Relaxed structures from a DFT study of Fe on Ga's site at the Ga core of the Lomer edge dislocation in GaAs (F-43m)

They can include metastable forms and reference structures, such as a clean host or a free molecule. Learned potentials proposed many of the starting structures, and made any amorphous part.

The defect in the dipole's cell (As280FeGa279, charge +2, net moment 3 μB), relaxed in r2SCAN:
560
Lattice="19.9079 -20.1493 -2.0116 19.9108 20.1493 1.9971 0 0 16.0337" pbc="T T T"
Ga 19.95 -18.003 -0.008
As 22.043 -16.562 -0.009
As 18.074 -16.511 -0.009
Ga 24.437 -12.283 -0.012
Ga 20.444 -12.249 -0.01
Ga 16.552 -12.145 -0.009
Ga 12.636 -11.981 -0.008
As 26.512 -10.88 -0.011
As 18.534 -10.752 -0.01
As 22.457 -10.813 -0.011
As 10.618 -10.675 -0.007
As 14.644 -10.681 -0.008
Ga 8.625 -6.677 -0.008
Ga 12.61 -6.692 -0.006
Ga 16.506 -6.561 -0.012
Ga 20.378 -6.479 -0.009
Ga 24.384 -6.468 -0.011
Ga 28.472 -6.375 -0.011
Ga 32.584 -6.376 -0.012
As 10.63 -5.377 0.007
As 6.725 -5.224 -0.002
As 14.501 -5.221 -0.004
As 18.362 -5.037 -0.006
As 22.322 -5.026 -0.009
As 26.36 -4.973 -0.011
As 34.695 -4.975 -0.013
As 30.528 -4.853 -0.012
Ga 9.388 -1.211 0.036
Ga 5.541 -0.817 0.004
Ga 15.684 -0.818 0.002
Ga 1.536 -0.741 0
Ga 19.697 -0.742 -0.006
Ga 23.733 -0.698 -0.009
Ga 37.322 -0.698 -0.014
Ga 27.824 -0.621 -0.011
Ga 33.233 -0.62 -0.013
Ga 11.815 -1.204 0.066
As 19.552 -19.402 1.996
Ga 18.294 -15.097 1.995
Ga 22.258 -15.138 1.995
As 20.329 -13.67 1.995
As 24.347 -13.735 1.994
As 16.479 -13.52 1.996
Ga 18.537 -9.359 1.994
Ga 22.462 -9.369 1.994
Ga 26.504 -9.39 1.993
Ga 30.526 -9.396 1.993
Ga 10.617 -9.335 1.997
Ga 14.638 -9.339 1.996
As 8.61 -8.016 1.998
As 12.632 -8.025 2
As 16.581 -7.929 1.994
As 20.476 -7.9 1.995
As 24.467 -7.927 1.994
As 28.513 -7.872 1.993
Ga 10.611 -4.034 2.004
Ga 6.828 -3.863 2.004
Ga 14.395 -3.861 2.001
Ga 18.17 -3.625 1.997
Ga 22.139 -3.596 1.995
Ga 26.227 -3.519 1.993
Ga 34.829 -3.52 1.992
Ga 30.53 -3.36 1.993
As 8.784 -2.523 2.006
As 12.44 -2.522 2.024
As 5.111 -2.213 2.003
As 16.117 -2.211 2.001
As 20.054 -2.146 1.997
As 24.063 -2.116 1.995
As 36.99 -2.116 1.99
As 28.228 -2.022 1.993
As 32.829 -2.022 1.991
Ga 8.181 1.921 2.007
Ga 13.036 1.926 2.012
Ga 4.052 2.103 2.005
Ga 17.177 2.101 2.001
Ga 21.193 2.146 1.997
Ga 25.132 2.205 1.995
Ga 35.924 2.206 1.989
Ga 28.794 2.683 1.992
Ga 32.26 2.681 1.991
As 10.613 3.115 2.003
As 6.24 3.472 2.002
As 14.988 3.466 2.004
As 19.097 3.583 1.999
As 23.07 3.637 1.997
As 26.771 3.934 1.993
As 34.283 3.933 1.99
As 30.528 4.279 1.991
Ga 8.601 7.728 2.002
Ga 12.632 7.728 2.002
Ga 16.702 7.86 1.998
Ga 20.697 7.895 1.997
Ga 24.593 8.006 1.994
Ga 28.511 8.169 1.991
As 10.617 9.249 2.001
As 14.63 9.267 2
As 18.683 9.329 1.998
As 22.607 9.392 1.995
As 26.505 9.47 1.993
Ga 24.635 13.582 1.994
Ga 16.763 13.68 1.999
Ga 20.766 13.668 1.997
As 18.822 15.122 1.997
As 22.782 15.109 1.997
Ga 19.949 -18.002 4
As 22.043 -16.561 3.999
As 18.073 -16.511 4
Ga 24.437 -12.283 3.999
Ga 20.444 -12.248 4
Ga 16.553 -12.146 4
Ga 12.635 -11.98 4.001
As 26.512 -10.88 3.998
As 22.457 -10.812 3.999
As 10.618 -10.674 4.002
As 14.645 -10.682 4
As 18.533 -10.75 4.001
Ga 8.624 -6.678 4.003
Ga 12.604 -6.679 4
Ga 16.508 -6.564 4
Ga 20.378 -6.477 3.999
Ga 24.385 -6.468 3.998
Ga 28.472 -6.375 3.997
Ga 32.583 -6.376 3.997
As 10.617 -5.373 4.002
As 6.72 -5.228 4.005
As 14.509 -5.227 4.002
As 18.362 -5.037 4
As 22.324 -5.026 3.999
As 26.36 -4.973 3.998
As 34.694 -4.975 3.996
As 30.528 -4.853 3.997
Ga 9.39 -1.23 4.003
Ga 11.823 -1.225 4.008
Ga 5.542 -0.818 4.006
Ga 15.68 -0.817 4.003
Ga 1.534 -0.742 4.007
Ga 19.698 -0.741 4.001
Ga 23.735 -0.698 3.999
Ga 37.321 -0.698 3.994
Ga 27.825 -0.621 3.998
Ga 33.232 -0.62 3.995
As 7.742 0.531 4.004
As 13.48 0.531 4.007
As 3.671 0.698 4.006
As 17.557 0.696 4.003
As 21.59 0.747 4
As 25.627 0.819 3.999
As 35.429 0.819 3.993
As 29.283 1.347 3.996
As 31.769 1.344 3.995
Ga 10.614 4.648 4.005
Ga 6.404 4.918 4.005
Ga 14.822 4.916 4.006
Ga 18.881 5.007 4.003
Ga 22.851 5.052 4.001
Ga 26.681 5.305 3.997
Ga 34.375 5.304 3.994
Ga 30.529 5.577 3.996
As 8.581 6.22 4.005
As 12.649 6.22 4.005
As 16.792 6.407 4.005
As 20.813 6.474 4.003
As 24.667 6.632 3.999
As 28.518 6.838 3.996
As 32.538 6.838 3.994
Ga 14.641 10.758 4.004
Ga 18.68 10.775 4.004
Ga 22.605 10.785 4
Ga 26.51 10.816 3.995
As 16.677 12.219 4.003
As 20.665 12.244 4.002
As 24.56 12.215 3.999
As 12.632 12.276 4.004
Ga 22.97 16.522 4.001
Ga 19.007 16.552 4.002
As 21.088 18.002 4
As 19.553 -19.402 6.004
Ga 18.295 -15.097 6.004
Ga 22.261 -15.139 6.003
As 20.33 -13.671 6.004
As 24.351 -13.738 6.004
As 16.48 -13.52 6.005
Ga 18.537 -9.359 6.007
Ga 22.462 -9.367 6.003
Ga 26.504 -9.39 6.002
Ga 30.526 -9.396 6.001
Ga 10.616 -9.335 6.006
Ga 14.638 -9.339 6.003
As 8.608 -8.018 6.008
As 12.632 -8.026 5.999
As 16.581 -7.929 6.008
As 20.476 -7.899 6.004
As 24.467 -7.927 6.002
As 28.513 -7.872 6.002
Ga 10.611 -4.035 5.998
Ga 6.828 -3.863 6.005
Ga 14.395 -3.862 6.002
Ga 18.17 -3.625 6.003
Ga 22.139 -3.596 6.003
Ga 26.227 -3.519 6.002
Ga 34.829 -3.52 6
Ga 30.53 -3.36 6.001
As 8.784 -2.524 5.998
As 12.44 -2.523 5.993
As 5.111 -2.213 6.008
As 16.116 -2.212 6.004
As 20.054 -2.146 6.004
As 24.063 -2.116 6.003
As 36.99 -2.116 5.998
As 28.228 -2.022 6.002
As 32.829 -2.022 6
Ga 8.18 1.921 6.001
Ga 13.033 1.925 6
Ga 4.051 2.103 6.008
Ga 17.176 2.1 6.004
Ga 21.193 2.146 6.004
Ga 25.132 2.205 6.003
Ga 35.924 2.206 5.997
Ga 28.794 2.683 6.001
Ga 32.26 2.681 5.999
As 10.612 3.115 6.006
As 6.24 3.473 6.007
As 14.987 3.465 6.01
As 19.097 3.582 6.007
As 23.07 3.637 6.005
As 26.771 3.934 6.001
As 34.283 3.933 5.999
As 30.527 4.28 6
Ga 8.602 7.728 6.007
Ga 12.632 7.728 6.007
Ga 16.702 7.86 6.011
Ga 20.698 7.895 6.008
Ga 24.594 8.008 6.002
Ga 28.511 8.169 6
As 10.617 9.249 6.009
As 14.63 9.267 6.009
As 18.684 9.329 6.01
As 22.608 9.394 6.005
As 26.506 9.473 6.001
Ga 24.633 13.583 6.003
Ga 16.762 13.68 6.008
Ga 20.765 13.669 6.006
As 18.82 15.121 6.006
As 22.779 15.109 6.004
Ga 11.814 -1.206 7.949
Ga 19.954 -18.003 8.008
As 22.05 -16.564 8.008
As 18.077 -16.512 8.008
Ga 24.437 -12.283 8.007
Ga 20.445 -12.249 8.008
Ga 16.552 -12.145 8.009
Ga 12.635 -11.98 8.01
As 26.513 -10.881 8.006
As 18.535 -10.752 8.01
As 22.457 -10.813 8.007
As 10.618 -10.675 8.01
As 14.643 -10.681 8.008
Ga 8.624 -6.681 8.013
Ga 12.61 -6.693 8.004
Ga 16.506 -6.561 8.014
Ga 20.377 -6.478 8.008
Ga 24.384 -6.468 8.007
Ga 28.472 -6.375 8.006
Ga 32.583 -6.376 8.005
As 10.627 -5.383 7.994
As 6.725 -5.225 8.01
As 14.5 -5.222 8.009
As 18.361 -5.037 8.007
As 22.322 -5.026 8.008
As 26.359 -4.973 8.006
As 34.694 -4.974 8.004
As 30.527 -4.853 8.005
Ga 9.388 -1.21 7.969
Ga 5.54 -0.817 8.007
Ga 15.683 -0.818 8.003
Ga 1.535 -0.742 8.014
Ga 19.696 -0.742 8.007
Ga 23.733 -0.698 8.007
Ga 37.322 -0.698 8.002
Ga 27.824 -0.621 8.006
Ga 33.233 -0.62 8.004
As 7.737 0.54 8.008
As 13.485 0.532 8.007
As 3.672 0.701 8.013
As 17.556 0.697 8.009
As 21.589 0.747 8.009
As 25.626 0.818 8.008
As 35.43 0.819 8.002
As 29.283 1.346 8.005
As 31.769 1.344 8.004
Ga 10.615 4.656 8
Ga 6.408 4.913 8.013
Ga 14.815 4.903 8.015
Ga 18.878 5.003 8.012
Ga 22.849 5.052 8.009
Ga 26.68 5.305 8.006
Ga 34.376 5.304 8.003
Ga 30.528 5.578 8.004
As 8.581 6.222 8.011
As 12.649 6.22 8.011
As 16.786 6.399 8.018
As 20.81 6.471 8.012
As 24.666 6.631 8.007
As 28.518 6.838 8.005
As 32.538 6.838 8.002
Ga 14.64 10.758 8.013
Ga 18.681 10.777 8.013
Ga 22.605 10.786 8.01
Ga 26.509 10.815 8.007
As 16.677 12.219 8.012
As 20.666 12.246 8.01
As 24.561 12.215 8.008
As 12.631 12.276 8.013
Ga 22.97 16.522 8.008
Ga 19.007 16.552 8.01
As 21.088 18.002 8.008
As 19.566 -19.403 10.013
Ga 18.296 -15.097 10.012
Ga 22.262 -15.14 10.012
As 20.332 -13.672 10.012
As 24.351 -13.738 10.01
As 16.48 -13.52 10.013
Ga 18.537 -9.36 10.014
Ga 22.462 -9.368 10.011
Ga 26.504 -9.39 10.011
Ga 30.526 -9.396 10.01
Ga 10.617 -9.338 10.015
Ga 14.637 -9.34 10.013
As 8.608 -8.021 10.016
As 12.631 -8.025 10.012
As 16.58 -7.929 10.016
As 20.476 -7.9 10.012
As 24.467 -7.927 10.011
As 28.513 -7.872 10.01
Ga 10.612 -4.078 10.006
Ga 6.812 -3.87 10.018
Ga 14.385 -3.859 10.011
Ga 18.164 -3.631 10.011
Ga 22.133 -3.597 10.012
Ga 26.225 -3.519 10.01
Ga 34.831 -3.52 10.009
Ga 30.529 -3.361 10.01
As 8.806 -2.547 9.953
As 12.409 -2.492 9.97
As 5.114 -2.205 10.016
As 16.107 -2.208 10.01
As 20.044 -2.145 10.013
As 24.058 -2.116 10.011
As 36.993 -2.116 10.007
As 28.225 -2.022 10.01
As 32.83 -2.022 10.008
Ga 8.211 1.927 10
Ga 13 1.907 10.002
Ga 4.063 2.104 10.015
Ga 17.164 2.095 10.013
Ga 21.188 2.145 10.012
Ga 25.13 2.204 10.012
Ga 35.926 2.206 10.006
Ga 28.794 2.683 10.009
Ga 32.26 2.681 10.008
As 10.613 3.131 10.008
As 14.969 3.447 10.027
As 6.255 3.466 10.02
As 19.089 3.578 10.017
As 23.067 3.636 10.014
As 26.77 3.933 10.01
As 34.284 3.932 10.007
As 30.527 4.279 10.008
Ga 8.603 7.728 10.016
Ga 12.631 7.727 10.016
Ga 16.702 7.86 10.018
Ga 20.697 7.895 10.015
Ga 24.593 8.006 10.011
Ga 28.511 8.169 10.009
As 10.617 9.249 10.017
As 14.629 9.266 10.017
As 18.683 9.329 10.017
As 22.607 9.393 10.014
As 26.504 9.47 10.011
Ga 24.635 13.582 10.013
Ga 16.762 13.68 10.016
Ga 20.766 13.669 10.015
As 18.822 15.122 10.014
As 22.782 15.11 10.012
Ga 19.955 -18.003 12.017
As 22.051 -16.564 12.015
As 18.077 -16.512 12.016
Ga 24.437 -12.283 12.015
Ga 20.445 -12.25 12.016
Ga 16.553 -12.146 12.017
Ga 12.636 -11.982 12.018
As 26.513 -10.881 12.015
As 18.535 -10.753 12.017
As 22.458 -10.813 12.015
As 10.618 -10.677 12.019
As 14.644 -10.682 12.017
Ga 8.621 -6.686 12.02
Ga 12.613 -6.692 12.017
Ga 16.503 -6.559 12.017
Ga 20.377 -6.479 12.016
Ga 24.383 -6.468 12.015
Ga 28.472 -6.376 12.014
Ga 32.583 -6.376 12.014
As 10.624 -5.384 12.018
As 6.723 -5.226 12.021
As 14.498 -5.212 12.019
As 18.36 -5.036 12.017
As 22.321 -5.026 12.016
As 26.359 -4.973 12.014
As 34.694 -4.974 12.013
As 30.527 -4.853 12.014
Ga 9.3 -1.378 12.015
Fe 11.986 -1.422 12.022
Ga 5.568 -0.829 12.022
Ga 15.657 -0.838 12.019
Ga 1.551 -0.743 12.024
Ga 19.683 -0.745 12.017
Ga 23.727 -0.699 12.016
Ga 37.329 -0.698 12.011
Ga 27.822 -0.621 12.014
Ga 33.235 -0.62 12.012
As 7.827 0.538 12.02
As 13.404 0.498 12.028
As 3.703 0.702 12.023
As 17.53 0.693 12.02
As 21.577 0.745 12.017
As 25.621 0.818 12.016
As 35.435 0.819 12.01
As 29.283 1.346 12.013
As 31.77 1.344 12.012
Ga 10.614 4.655 12.022
Ga 6.41 4.915 12.022
Ga 14.816 4.906 12.022
Ga 18.877 5.004 12.02
Ga 22.848 5.051 12.017
Ga 26.68 5.304 12.014
Ga 34.376 5.304 12.011
Ga 30.529 5.577 12.012
As 8.582 6.222 12.022
As 12.649 6.22 12.021
As 16.786 6.401 12.022
As 20.809 6.471 12.019
As 24.665 6.63 12.015
As 28.518 6.837 12.013
As 32.539 6.837 12.011
Ga 14.64 10.757 12.021
Ga 18.681 10.777 12.02
Ga 22.604 10.785 12.018
Ga 26.508 10.813 12.015
As 16.676 12.219 12.02
As 20.666 12.245 12.018
As 24.56 12.214 12.016
As 12.631 12.276 12.021
Ga 22.971 16.518 12.017
Ga 19.009 16.552 12.019
As 21.094 18.004 12.017
As 19.554 -19.402 14.021
Ga 18.296 -15.097 14.02
Ga 22.261 -15.14 14.019
As 20.331 -13.672 14.019
As 24.351 -13.739 14.017
As 16.48 -13.521 14.021
Ga 18.537 -9.36 14.02
Ga 22.461 -9.368 14.019
Ga 26.504 -9.39 14.019
Ga 30.526 -9.396 14.019
Ga 10.617 -9.338 14.022
Ga 14.638 -9.341 14.021
As 8.609 -8.02 14.025
As 12.631 -8.025 14.022
As 16.58 -7.929 14.02
As 20.476 -7.9 14.02
As 24.467 -7.927 14.019
As 28.513 -7.872 14.018
Ga 10.617 -4.071 14.023
Ga 6.814 -3.869 14.024
Ga 14.387 -3.857 14.026
Ga 18.166 -3.631 14.022
Ga 22.134 -3.597 14.02
Ga 26.225 -3.519 14.018
Ga 34.831 -3.52 14.017
Ga 30.529 -3.36 14.018
As 5.116 -2.205 14.028
As 16.11 -2.208 14.028
As 20.046 -2.145 14.022
As 24.059 -2.116 14.02
As 36.994 -2.116 14.015
As 28.226 -2.022 14.018
As 32.83 -2.022 14.016
Ga 8.213 1.926 14.042
Ga 13.005 1.912 14.045
Ga 4.064 2.104 14.031
Ga 17.165 2.096 14.026
Ga 21.188 2.144 14.022
Ga 25.13 2.204 14.02
Ga 35.927 2.206 14.014
Ga 28.794 2.683 14.017
Ga 32.261 2.681 14.016
As 10.614 3.131 14.035
As 6.256 3.465 14.022
As 14.972 3.451 14.022
As 19.089 3.578 14.022
As 23.067 3.636 14.021
As 26.77 3.933 14.017
As 34.284 3.932 14.015
As 30.528 4.279 14.016
Ga 8.603 7.728 14.027
Ga 12.631 7.727 14.027
Ga 16.702 7.86 14.025
Ga 20.696 7.895 14.023
Ga 24.593 8.005 14.019
Ga 28.511 8.168 14.017
As 10.617 9.249 14.026
As 14.629 9.266 14.025
As 18.683 9.329 14.024
As 22.607 9.392 14.021
As 26.505 9.47 14.019
Ga 24.632 13.58 14.02
Ga 16.762 13.679 14.024
Ga 20.765 13.667 14.023
As 18.822 15.122 14.022
As 22.781 15.109 14.021
As 8.808 -2.544 14.08
As 12.416 -2.485 14.081
As 7.739 0.54 16.034
As 13.487 0.534 16.042
As 3.673 0.701 16.033
As 17.557 0.698 16.03
As 21.589 0.747 16.026
As 25.626 0.819 16.024
As 35.43 0.819 16.018
As 29.283 1.346 16.021
As 31.769 1.344 16.021
Ga 10.616 4.657 16.043
Ga 6.409 4.912 16.03
Ga 14.816 4.905 16.031
Ga 18.878 5.003 16.027
Ga 22.849 5.051 16.025
Ga 26.68 5.304 16.022
Ga 34.376 5.303 16.019
Ga 30.529 5.577 16.021
As 8.581 6.222 16.032
As 12.65 6.221 16.032
As 16.787 6.401 16.026
As 20.81 6.471 16.026
As 24.665 6.63 16.023
As 28.518 6.836 16.021
As 32.539 6.837 16.019
Ga 14.64 10.758 16.029
Ga 18.681 10.776 16.028
Ga 22.604 10.785 16.025
Ga 26.508 10.813 16.023
As 16.677 12.219 16.028
As 20.666 12.245 16.027
As 24.56 12.214 16.024
As 12.631 12.276 16.029
Ga 22.972 16.518 16.025
Ga 19.01 16.552 16.026
As 21.095 18.004 16.025
